DFT results

r²SCAN gives Sc4Fe2Ga5 (space group P2/m) a density of states at the Fermi level of 0.65 per eV per atom.

r²SCAN gives Zr2Pd3 (space group I4/mmm) a density of states at the Fermi level of 0.59 per eV per atom.

r²SCAN gives Pt2Ag7Au2 (space group C2/m) a density of states at the Fermi level of 0.29 per eV per atom.

r²SCAN gives EuPd2In7 (space group I4/mmm) a density of states at the Fermi level of 0.35 per eV per atom.